Task: estimate the ωB97M-V without VV10//ωB97X-D3(BJ) result for gaseous Si(NMe2)2(OiPr) (name: bis(dimethylamido)(isopropoxo)silicon).
Answer: total dipole moment 0.83 D

Q: What does PBE0-D3(BJ) give for the gas-phase reaction Zr(NH2)3(NMe2) → Zr(NH2)3 + NMe2?
A: The Zr-N bond distance to the departing ligand in the reactant complex is 2.029 Å, the cumulative Wiberg-Mayer bond order of the leaving ligand to the remaining fragment is 1.00, the k_rel (relaxed force constant) of the bond undergoing dissociation is 286 N/m, the Σq_Bader over the atoms of the leaving ligand, reactant state is -0.57 e and the vertical bond dissociation energy, electronic energy only is 390 kJ mol⁻¹.

Q: What does rev-vdW-DF2//r²SCAN+rVV10 give for the reaction O-H* + Ru(EtCp)(NC4H4) → O-Ru(EtCp)* + pyrrole (Ru(EtCp)(NC4H4) = (ethylcyclopentadienyl)(pyrrolyl)ruthenium) on methylated amorphous SiO₂ as a model for SiOCH, with 2.8 Si–CH₃ nm⁻² and 1.4 OH nm⁻² (cell footprint 1.45 nm²) (remark: not checked against measurements; one patch of a glass that a learned potential made; the slab may have a lower form)?
A: The reaction energy from the separated reactants to the adsorbed products is -0.20 eV, the net reaction energy with reactants and products at infinite separation is 0.98 eV and the energy required to desorb the gaseous product is 1.18 eV.

Task: estimate the transition-state theory on r²SCAN+rVV10 result for the reaction MoO2Cl2 → MoOCl2* + O* at a full inhibitor layer of butanal (bound by butanal → C4H7O* + ½ H2; 5.9 per nm²), less one molecule per cell, on clean (110) facet of Mo (lateral cell area 1.54 nm², under 10 Pa of gas) (remark: not checked against measurements; a higher saddle may lie on the way; the inhibitors move aside, over an unknown barrier; with estimated vibrations).
Answer: log10 k_r (reverse reaction, k_r in s⁻¹) at 400 °C 7.9 and log10 of the reactive uptake coefficient at 400 °C 0.0

Task: estimate the ωB97M-V//ωB97X-D3(BJ) result for the gas-phase dissociation BMe2(OtBu)⁺ → BMe2 + OtBu⁺ (rearranged) (remark: not checked against measurements).
Answer: dissociation energy (T = 0 K) 2.50 eV

Task: estimate the HSE06 on r²SCAN+rVV10 geometries result for the 180° (010) wall between ferroelectric domains of Pca21 orthorhombic ZrO₂ (with the tetragonal pattern reversed and the polar layers shifted by half a cell, strained across the polar axis by +3% along a and 0% along b) (remark: not checked against measurements).
Answer: domain wall formation energy (DWE) 284.9 mJ/m² and barrier for the whole wall to move one step, with oxygen staying in its cation tetrahedron 225.5 mJ/m²

Task: estimate the HSE06 on r²SCAN geometries result for In-doped 3C-SiC (F-43m) with 3.7% of the Si sites substituted (1.8×10²¹ cm⁻³) (periodic charge-neutral doping, pristine r2SCAN lattice constants, SOC not included) (remark: not checked against measurements; its carriers are neither clearly free nor bound; the valence band edge is ill-defined).
Answer: doping-induced shift of the lowest level of the split valence band edge (minority spin) -0.268 eV, spectral weight of the lowest-energy component of the split valence band maximum in the minority-spin channel 58 %, doping-induced valence-band-edge shift ΔE_v for the second-lowest split component (minority spin) 0.686 eV and spectral weight of the second-lowest VBM-derived level (minority spin) 38 %

Task: estimate the RPBE//rev-vdW-DF2 result for CH₃CHCH₂(ads) → CH₃CHCH(ads) + H(ads) on the Rh(111) surface.
Answer: E_a from the adsorbed reactant 0.55 eV and apparent activation barrier, referenced to the gas-phase reactant 0.26 eV

Task: estimate the r²SCAN on HSE06 geometries result for a C–N defect pair (Cᵢ–Nᵢ) in 4H-SiC (space group P6₃mc) (4H polytype, charge 0, spin 1/2, about C1 symmetry, nucleus: C with 1 C at 1.43 Å and 3 Si at 1.85 to 1.90 Å, 1.43 Å from the atom with the most spin) (remark: this charge is never the stable one).
Answer: Voronoi atomic spin population ρ 0.059 electrons

Task: estimate the HSE06 result for a regular Si-Si bond with added NH near the interface of nitrided SiO2 on Si(001) (Si side of interface 1, d = 1.2 Å) (remark: one site in one model).
Answer: total spin moment in charge state 0 0.00 μ_B

Q: What does transition-state theory on rev-vdW-DF2//r²SCAN+rVV10 give for tricarbonyl(trimethylenemethane)ruthenium adsorbed on a full inhibitor layer of butylphosphonic acid (bound by BuPO3H2 → PC4H10O3* + ½ H2; 5.6 per nm²), less one molecule per cell, on pristine (100) surface of TiN (lateral cell area 1.78 nm², under 10 Pa of gas) (remark: not checked against measurements; with estimated vibrations)?
A: The log10 of the equilibrium fractional coverage by the intact molecule at 250 °C, ignoring reactions is -10.2.

Task: estimate the ωB97M-V/SMD//B3LYP-D4 result for the GeH(OH)₂-SiH₃ + H₂O₂ reaction in water (Ge–Si bond oxidation, cluster model of SiGe) (3 extra explicit H2O, [etchant] = 1 M, multistep oxidation pathway) (remark: this method missed its lab check; ωB97M-V's barriers for Ge and SiGe are far above those from measured etch rates).
Answer: ΔG‡ at 25 °C (maximum rise in G from the reactants or any prior minimum) 87.9 kJ mol⁻¹, lg(k/s⁻¹) per bond from Eyring theory at 25 °C and c(etchant) = 1 mol/L -2.6 and log_10 of the per-bond second-order Eyring rate constant (M⁻¹ s⁻¹) at 25 °C in the dilute limit -2.6

Task: estimate the r²SCAN with semicore states result for a Ga atom (bonded to 5 O at 1.86 to 2.00 Å) in amorphous In-Ga-Zn-O (In:Ga:Zn = 4:2:3) (non-defective cell, melt-quench realization 4) (remark: such values missed their lab check; a learned potential made the glass).
Answer: ⁷¹Ga C_Q 8.3 MHz

Q: What does HSE06 give for a C–Cr defect pair (C_Si–Crᵢ) in diamond cubic Si (charge 0, spin 2, about Cs symmetry, nucleus: C with 3 Si at 1.91 to 1.94 Å and 1 Cr at 2.08 Å, part of the defect, 2.08 Å from the atom with the most spin) (remark: rough, as it's sensitive to the k-mesh)?
A: The ¹³C hyperfine A-tensor eigenvalue closest to zero is -13.0 MHz, the ¹³C hyperfine principal value A_2 (intermediate in magnitude) is -13.2 MHz, the A(¹³C) principal value (largest in magnitude) is -20.1 MHz and the core-polarization contribution to the ¹³C isotropic hyperfine coupling constant is 2.48 MHz.

Task: estimate the transition-state theory on rev-vdW-DF2//r²SCAN+rVV10 result for the reaction O-H* + SiMe3Cl → O-SiMe3* + HCl (SiMe3Cl = chlorotrimethylsilane) on a-Al₂O₃ (7.2 OH/nm²) (lateral cell area 1.11 nm², under 10 Pa of gas) (remark: this method missed its lab check on sticking probabilities; a lower path may exist; one patch of a glass that a learned potential made; other bonds change too; the slab has a lower form).
Answer: log10(r_net / s⁻¹) per site at 150 °C, competing reactions neglected -0.9, log10(r_net / s⁻¹) per site at 250 °C, competing reactions neglected -1.0, log10(r_net / s⁻¹) per site at 350 °C, competing reactions neglected -1.1 and log10(r_net / s⁻¹) per site at 450 °C, competing reactions neglected -1.1

Task: estimate the r²SCAN+rVV10 result for a Si_3≡C• defect near the interface of SiO₂ on the polar faces of 4H-SiC (0.8 Å into the 4H-SiC from interface 2, the C face, (000-1), of 4H-SiC against SiO2, total charge 0, reaction: C-H + HF → C-F + H2) (remark: one path at one site in one model; not checked against measurements).
Answer: E_IS − [E(neutral passivated site) + E(HF, gas)] -0.40 eV, E(TS) w.r.t. isolated passivated site (q = 0) + gas-phase HF 4.80 eV, ΔE of the final state (reference: passivated site alone at q = 0 and free HF) 1.79 eV and reaction energy from isolated reactants to isolated products 1.81 eV

Task: estimate the HSE06 result for substitutional Ti on the Hf site (Ti_Hf) in baddeleyite-type HfO₂ (uncharged).
Answer: distance between Ti and its 7th closest O neighbour 2.31 Å and spring constant along the line from titanium to the 7th closest oxygen atom -3.7 eV/Å²

Task: estimate the optB88-vdW//rev-vdW-DF2 result for RuCl₂(CO)₃_ads + AlH₂_ads → RuCl(CO)₃_ads + AlH₂Cl_ads over Ru(0001) (remark: the same calculation in rev-vdW-DF2 missed its lab check; the barrier may be too low, as DFT didn't follow the whole path).
Answer: activation barrier with respect to the separately adsorbed reactants 0.22 eV

Q: What does r2SCAN give for the (210) facet of magnesium oxide MgO (space group Fm3̄m) (15.9 Å slab, cut between atomic planes 0.94 Å apart, with Mg and O outermost on both sides, reconstructed in a cell of 4.20 × 9.38 Å) (remark: may be a surface state)?
A: The binding energy of the highest occupied state relative to the vacuum level is 5.53 eV.

Task: estimate the r²SCAN ΔSCF result for a Ga atom (neighbours O at 1.86, 1.87, 1.88 and 1.90 Å; nearest metal Ga at 2.89 Å; 2.11 Å from the defect) at an O vacancy (charge +2; the missing O was bonded to 3 Ga; nearest metals Ga at 1.9 Å, Ga at 2.0 Å, Ga at 2.1 Å, Ga at 2.7 Å and Ga at 2.9 Å) in am-Ga₂O₃ (remark: not checked against measurements; a learned potential made the glass; without the cell's charged background, about 0.2 eV higher per unit of positive charge).
Answer: ΔE_B(Ga 2p) with respect to the pristine-film Ga average 0.55 eV

Task: estimate the r2SCAN result for wurtzite ZnO doped with 4.17% Mg on the cation sites (stress-free, one Zn₄₆Mg₂O₄₈ SQS, homogeneous ferroelectric reversal along the path through the layered-hexagonal nonpolar reference) (remark: the same calculation in r2SCAN+rVV10 missed its lab check; real films switch at far lower fields).
Answer: intrinsic switching field from the maximum slope of the energy path, forward 18.5 MV/cm and intrinsic coercive field for backward switching, from the steepest slope of the energy path 18.4 MV/cm

Q: What does PBE0-D3(BJ)//ωB97X-D3(BJ) give for gaseous PH2(SiH3) (name: (silyl)phosphine) (remark: not checked against measurements)?
A: The vertical ionization energy is 9.78 eV and the adiabatic ionization energy (AIE) is 8.90 eV.

Task: estimate the HSE06-D3(BJ) on r²SCAN+rVV10 geometries result for one H2 molecule on free-standing pristine monolayer h-BN (physically adsorbed).
Answer: calculated E_LUMO − E_HOMO at Γ (72 sheet atoms per periodic cell) 5.67 eV

Task: estimate the PBEsol result for wurtzite GaN with Yb on 33.3% of the cation sites (stress-free, one quasi-random Ga32Yb16N48 cell) (remark: not checked against measurements).
Answer: ε_⊥^S (static, E ⊥ c) 11.19 and clamped static relative permittivity along the c axis 14.08

Q: What does r²SCAN+rVV10 give for (cyclopentadienyl)trimethoxohafnium adsorbed on a full inhibitor layer of acetic acid (bound by AcOH → C2H3O2* + ½ H2; 7.4 per nm²), less one molecule per cell, on bare W(110) (1.48 nm² cell) (remark: not checked against measurements)?
A: The molecular E_ads, negative for exothermic adsorption is -0.44 eV.

Q: What does r2SCAN give for slip by [001] on (010) in TiSi (space group Pnma) (between atomic planes 1.82 Å apart, axes b < c < a)?
A: The length of the slip vector, b is 4.990 Å.

Q: What does rev-vdW-DF2 give for CH2NH2 adsorbed on Ni/Si-terminated NiSi(010) (axes b < a < c) (remark: this method missed its lab check)?
A: The ΔE_form with CH₄, NH₃ and H₂ gases as the energy reference is -0.34 eV.

Task: estimate the B2GP-PLYP-D3(BJ)//ωB97X-D3(BJ) result for the gas-phase dissociative ionization e⁻ + C2F5CH=CH2 → C2F5⁺ + C2H3 + 2 e⁻ (parent molecule: 3,3,4,4,4-pentafluoro-1-butene) (remark: this method's mean absolute error is over its lab check's limit).
Answer: thermodynamic threshold (T = 0 K) 13.77 eV

Task: estimate the LAK ΔSCF on r²SCAN geometries result for an In atom (neighbours O at 2.06, 2.14, 2.21 and 2.63 Å; H at 1.69 Å; nearest metal In at 3.17 Å; 1.69 Å from the defect) at an O vacancy holding two H (charge 0; as two H on metals; the missing O was bonded to 1 In, 1 Ga and 1 Zn; nearest metals Zn at 2.6 Å, In at 2.6 Å, Ga at 2.7 Å, Zn at 2.9 Å and Zn at 3.2 Å) in amorphous InGaZnO4 of low density (5.53 g/cm³) (remark: not checked against measurements; a learned potential made the glass).
Answer: ΔE_B(In 3d) with respect to the pristine-film In average 0.07 eV

Q: What does r2SCAN give for an O atom (bonded to 1 In and 3 Zn; to 1 In and 2 Zn without the defect; 3.19 Å from the defect) at interstitial H (charge -1; as a hydroxyl; nearest metals Zn at 2.3 Å, Zn at 2.5 Å, Zn at 2.6 Å, In at 2.9 Å and Zn at 2.9 Å) in amorphous In-Ga-Zn-O (In:Ga:Zn = 1:1:2) (remark: such values missed their lab check; a learned potential made the glass; it may ionize in a larger cell; metals trap two of the electrons, and in HSE06 such forms are almost never as stable as charge +1; includes a lasting rearrangement of the glass)?
A: The C_Q (e²qQ/h) of ¹⁷O is -3.32 MHz and the EFG tensor asymmetry is 0.86.

Q: What does transition-state theory on r²SCAN+rVV10 (no better than guessing on published processes) give for the initial uptake of tetrakis(dimethylamido)hafnium after the inhibitor acetylacetone (enol) (100 Pa; a full layer wherever it stays) on clean Ru(0001) compared with amorphous HfO₂ with an OH density of 6.7 nm⁻² (precursor supplied at 10 Pa) (remark: this method missed its lab check on sticking probabilities; first steps on ideal surfaces, not a film's selectivity; one patch of a glass that a learned potential made; the limits are for a further step that takes 1 s or no time; this approach missed its lab check on selectivity; uptake on HfO2 may be too low)?
A: The lower limit of log10 of the uptake-rate ratio Ru(0001)/HfO₂ at 150 °C is 6.2, the lower limit of log10 of the uptake-rate ratio Ru(0001)/HfO₂ at 250 °C is 5.0, the lower limit of log10 of the uptake-rate ratio Ru(0001)/HfO₂ at 350 °C is 4.2, the upper limit of log10 of the uptake rate on Ru(0001) over that on HfO₂ at 150 °C is 13.0, the upper limit of log10 of the uptake rate on Ru(0001) over that on HfO₂ at 250 °C is 13.2 and the upper limit of log10 of the uptake rate on Ru(0001) over that on HfO₂ at 350 °C is 13.0.

Q: What does PBE0-D3(BJ)//ωB97X-D3(BJ) give for gaseous TiCl3(OSiH3) (name: trichloro(siloxo)titanium) (remark: not checked against measurements; the ion is at best metastable)?
A: The adiabatic ionization energy (AIE) is 10.66 eV.